Simulation summary

* isolated slab with 8 metal-atom layers built from bulk ferroelectric Pca21 ZrO2 in the (011) orientation, polar axis c, with 1 × (F⁻ added on the positive face and H⁺ added on the negative face) per 38 Å² cell: r2SCAN+rVV10 (remark: not checked against measurements) cation sublattice layer spacing L1–L2 (L1 at the positive face of the polarization P) 1.400 Å, cation sublattice layer spacing L2–L3 (L1 at the positive face of the polarization P) 1.987 Å, cation sublattice layer spacing L3–L4 (L1 at the positive face of the polarization P) 1.735 Å, cation sublattice layer spacing L4–L5 (L1 at the positive face of the polarization P) 1.842 Å, cation sublattice layer spacing L5–L6 (L1 at the positive face of the polarization P) 1.750 Å, cation sublattice layer spacing L6–L7 (L1 at the positive face of the polarization P) 1.881 Å
* isolated slab with 6 metal-atom layers built from bulk ferroelectric Pca21 HfO2 in the (010) orientation, polar axis c, with 3 H2O taken up on each face per 26 Å² cell: r2SCAN+rVV10 (remark: not checked against measurements; some molecules are loosely bound and turn easily; sensitive to the arrangement of H) cation interlayer distance d_1,2, counted from the higher-vacuum-level face 2.291 Å, cation interlayer distance d_2,3, counted from the higher-vacuum-level face 2.686 Å, cation interlayer distance d_3,4, counted from the higher-vacuum-level face 2.321 Å, cation interlayer distance d_4,5, counted from the higher-vacuum-level face 2.686 Å, cation interlayer distance d_5,6, counted from the higher-vacuum-level face 2.291 Å
* m-Hf0.5Zr0.5O2 (011) slab in vacuum (P21/c, 8 cation layers), Hf and Zr in alternate planes, with 3 × (O replaced by NH) on each face per 38 Å² cell: r2SCAN+rVV10 (remark: not checked against measurements; sensitive to the arrangement of H) cation interlayer distance d_1,2, counted from the higher-vacuum-level face 1.363 Å, cation interlayer distance d_2,3, counted from the higher-vacuum-level face 2.176 Å, cation interlayer distance d_3,4, counted from the higher-vacuum-level face 1.531 Å, cation interlayer distance d_4,5, counted from the higher-vacuum-level face 2.151 Å, cation interlayer distance d_5,6, counted from the higher-vacuum-level face 1.533 Å, cation interlayer distance d_6,7, counted from the higher-vacuum-level face 2.172 Å